Calculated properties

| Formula | Symmetry | System | Theory | Remark | Result |
|---|---|---|---|---|---|
| amorphous multicomponent oxide with In, Ga and Zn cations in a mole ratio of 1:4:1 | - | Zn atom (bonded to 4 O; 3.35 Å from the defect) at an O vacancy with one H 2.5 Å away (charge +1; as H on metal; the missing O was bonded to 3 Ga; the metals nearest to the vacant site are Ga at 1.8 Å, Ga at 2.2 Å, Ga at 2.3 Å, Zn at 2.8 Å and Ga at 3.1 Å) | r2SCAN meta-GGA | such values missed their lab check; a learned potential made the glass | ⁶⁷Zn quadrupole coupling C_Q (eQV_zz/h) -27.9 MHz; quadrupolar asymmetry parameter ηQ 0.43 |
| short-circuited capacitor of tetragonal P42/nmc Hf0.5Zr0.5O2(100) with Ta-terminated TaN(111) electrodes | - | 8 cation planes thick, ordered alloy, clamped to the polar phase's lattice, pseudocubic indices, fourfold axis in the plane along the polar phase's long axis, rock-salt TaN strained to fit the film, abrupt single-domain model | PBEsol on r²SCAN+rVV10 geometries | not checked against measurements; some inner layers became distorted; an electrode reconstructed; rough, as the potential in the film isn't linear | magnitude of the film's internal electric field along the surface normal 0.4 MV/cm |
| oxidation of Ge(OH)3–SnH3 (GeSn model cluster) at the Ge–Sn bond by CH3COOOH(aq) | - | stepwise oxidation mechanism, 3 additional explicit waters, etchant concentration 1 mol/L | r²SCAN-D4/SMD//B3LYP-D4 | this method missed its lab check; the change with temperature is unreliable | log₁₀(k_TST/s⁻¹) per bond (80 °C, [etchant] = 1 M) 1.0 |
| gaseous SiMe2(OSiMe3)2 | - | name: octamethyltrisiloxane | binary-encounter-Bethe (BEB) theory on G0W0 levels//ωB97X-D3(BJ) | not checked against measurements | position of the maximum in the electron ionisation cross-section 72 eV |
| WF6 adsorbed on hydroxylated MgO(111), with 13.1 bridging OH per nm² | - | undissociated, 1.09 molecules/nm² | HSE06-D3//r²SCAN+rVV10 | not checked against measurements; at best metastable, as a reacted form is lower in r2SCAN+rVV10; a bond of the surface opens | adsorption energy (negative if bound) -2.00 eV |
| cubic SrTiO3 | - | substitutional Ce impurity at the Ti site | HSE06 hybrid DFT | not checked against measurements | lowest charge state that is stable 0.00 e |
| NiAl | Pm-3m | randomly placed In atoms on Al sites, 12% of Al sites, equivalent to 6.1 per 100 total lattice sites, no thermal vibrations, isotropic average | PBEsol + Kubo-Greenwood | the extrapolation to zero broadening is over 20% unsure | residual electrical resistivity 3.0 μΩ·cm; residual resistivity per unit defect concentration 0.49 μΩ cm per % of sites |
| Si3Ge (P-4m2) doped with thallium to 7.5×10²⁰ cm⁻³ (2.08% of the silicon sites) | - | chemically ordered alloy, neutral supercell dopants, site coordinated by 2 Si + 2 Ge, host r2SCAN lattice constants, mm2 site symmetry, SOC neglected | r2SCAN meta-GGA | the same calculation in HSE06 missed its lab check; another form is close in energy, and other methods may prefer it; the mass is rough, as the band is strongly mixed | hole Drude effective mass 0.366 mₑ; ħω_p 1.69 eV |